First-principles data

crystal, symmetry, system, functional, remark, substitutional energy [eV]
sodium indium fluoride NaInF4, R-3m, "cadmium dopant on an indium site, 1/4 substitution", LDA, doubtful: it includes the strain energy of another functional's geometry, 3.9
magnesium zinc tin oxide MgZnSn2O6, R3, "bismuth dopant on a zinc site, 1/4 substitution", revPBE+D3(BJ), doubtful: it includes the strain energy of another functional's geometry, 2.5
PbSiGe2, P-4m2, "arsenic dopant on a germanium site, 1/16 substitution", PBEsol, -, 0.2
Hf2ZrCN2, I4/mmm, "titanium dopant on a zirconium site, 1/5 substitution", r2SCAN+SOC, doubtful: it includes the strain energy of another functional's geometry, 0.1
tantalum niobium nitride Ta2NbN3, P-62c, "hafnium dopant on a tantalum site (6-fold site), 1/12 substitution", PBEsol, doubtful, -1.2
sodium tin tungsten oxide Na2SnWO6, R-3, "molybdenum dopant on a tungsten site, 1/4 substitution", PBEsol, doubtful, 1.0
Ge2InSbTe5, P3m1, "arsenic dopant on a tellurium site (site 3 of 5), 1/20 substitution", r2SCAN+rVV10, -, 0.4
InGaPSb, Pm, "Pb substituting for In (site 1 of 2), 1 in 8", MS2, doubtful: it includes the strain energy of another functional's geometry, 1.0
ordered TaS0.5Se1.5, P3m1, "iodine dopant on a selenium site (site 3 of 3), 1/12 substitution", BLYP, doubtful: it includes the strain energy of another functional's geometry, 0.3
ordered Hf0.5Ti0.5Si2, F222, "niobium dopant on a hafnium site, 1/6 substitution", r²SCAN, doubtful: it includes the strain energy of another functional's geometry, -0.3
TaSi4C5, P3m1, "nitrogen dopant on a carbon site (site 3 of 5), 1/20 substitution", PBEsol, -, -1.9
gallium arsenide GaAs, I-4m2, "sulfur dopant on an arsenic site, -3% (001) epitaxial strain, dopant fraction 1/16", PBE+D3, doubtful: it includes the strain energy of another functional's geometry, 0.0